* Si(100)-(2×1):H with H–Si–Si–H dimers, C atom (in C5H3F6O2; bonded to H and 2 C) of reacted hexafluoroacetylacetone (enol) (turned into C5H3F6O2 (with H from the slab, on Si)), adsorbate coverage of 0.85 per nm²: HSE06 ΔSCF on r2SCAN+rVV10 geometries (remark: its lab check passed, but had no case like this; other products may be lower) BE(C 1s) relative to E_vac of the surface prior to adsorption (single-line experimental calibration) 289.53 eV
* Al3Nb in I4/mmm, interstitial Al, D022 structure: PBEsol + transition-state theory with r2SCAN vibrations (remark: the same calculation in r2SCAN missed its lab check on diffusion in compounds) log10 of the basal-plane defect diffusion coefficient in cm²/s at 300 °C -11.5
* BCl3 adsorbed on TiN(111), with a full layer of NH in the places of the next N, coverage 1.08 per nm², intact: r2SCAN+rVV10 (remark: an idealized termination) shortest B-N bond length between adsorbate and surface 1.54 angstrom, shortest H···Cl hydrogen-bond distance (surface N-H donor) 2.23 angstrom, maximum change in B–Cl bond length upon adsorption 0.176 angstrom
* amorphous oxide with a metal composition of In:Ga:Zn = 3:1:2, In atom (with a share of the trapped electrons; neighbours O at 2.11, 2.19, 2.27 and 2.34 Å; nearest metal Zn at 2.88 Å; 1.99 Å from the defect) at an O vacancy (charge 0; the missing O was bonded to 2 In and 2 Zn; nearest metals Zn at 1.7 Å, In at 2.0 Å, Zn at 2.3 Å, In at 2.5 Å and In at 3.2 Å): DFT (r2SCAN) (remark: a learned potential made the glass; it may ionize in a larger cell) n_s(defect) − n_s(no defect) within the same atom's sphere 0.13
* Pb-doped polar orthorhombic HfO₂ (Pca2₁) with Pb on 9.38% of cation sites and charge-compensating vacancies on 4.69% of O sites, stress-free, Hf₂₉Pb₃O₆₁ SQS supercell, one configuration: hybrid DFT (HSE06) (remark: not checked against measurements) B_H 155 GPa, Hill-averaged shear modulus 88 GPa
* tetragonal PbTiO₃, substitutional Ru impurity at the Pb site (RuPb): DD-RSH-CAM nearest-neighbour Ru–O distance, charge state -1 2.06 angstrom, displacement of Ru from the lattice site in charge state -1 1.66 angstrom, nearest-neighbour Ru–O distance, charge state -2 2.05 angstrom, displacement of Ru from the lattice site in charge state -2 1.54 angstrom
* a-MoO₃ with 4.1 OH/nm² (Mo native oxide model), reaction O-H* + MoO2Cl2 → O-MoO2Cl* + HCl at a full inhibitor layer of butanethiol (bound by BuSH + OH* → C4H9S* + H2O; 4.1 per nm²), less one molecule per cell,, lateral cell area: 1.46 nm²: r2SCAN+rVV10 (remark: one patch of a glass that a learned potential made) Bader net atomic charge of the reacting H at the saddle point 0.39 e, Bader net atomic charge of the reacting Mo at the saddle point 2.50 e, Bader net atomic charge of the reacting Cl at the saddle point -0.36 e
* gas-phase dissociative electron attachment e⁻ + Hdmae → (CH3)2NCH2CH2⁻ + OH, parent molecule: 2-dimethylaminoethanol: CCSD(T)//ωB97X-D3(BJ) (remark: not checked against measurements) 0 K thermochemical threshold energy 3.81 eV